Calculated properties

Boltzmann equation in r2SCAN+rVV10 predicts that monoclinic Cu2SiTe3 (Cc, #9) has a lattice thermal conductivity anisotropy κ_max/κ_min at 300 K (dispersion-corrected r2SCAN) of 1.07, a lowest directional κ_L at 300 K (r2SCAN+vdW) of 6.73 W m-1 K-1, a mean fractional phonon linewidth ⟨Γ/ω⟩ at T = 300 K from vdW-corrected r²SCAN of 1.2 % and an orientation-averaged phonon thermal conductivity at 300 K from r²SCAN Boltzmann transport calculations of 6.93 W m-1 K-1. Boltzmann equation in r2SCAN+rVV10 gives Ga5As3Te3 (Pmm2) (remark: without scattering by electrons) a lattice thermal conductivity anisotropy κ_max/κ_min at 300 K (dispersion-corrected r2SCAN) of 2.33, a lowest directional κ_L at 300 K (r2SCAN+vdW) of 4.52 W m-1 K-1 and an orientation-averaged phonon thermal conductivity at 300 K from r²SCAN Boltzmann transport calculations of 6.71 W m-1 K-1.